DFT results

Formula, Case, Method, Remark, Result
"bare silicon (001) wafer surface, 2×1 reconstructed", "reaction H2O(g) → OH* + H* (dissociative adsorption) at the two atoms of one dimer (bare Si and bare Si), cell cross-section 2.36 nm² parallel to the surface", r2SCAN+rVV10, -, "d(O-Si) of the new bond, product 1.65 angstrom; d(H-Si) of the new bond, product 1.49 angstrom"
amorphous SiO2 with 4.1 OH/nm², "reaction C5H13O3Si* + H* → C5H14O3Si at a full inhibitor layer of trimethoxy(propyl)silane (bound by Si(nPr)(OMe)3 + H* → SiC5H13O2* + CH4O; 2.8 per nm²), cell footprint 1.45 nm²", r2SCAN+rVV10, one patch of a glass that a learned potential made; the slab has a lower form, d(O–Si) of the new bond in the product 1.63 angstrom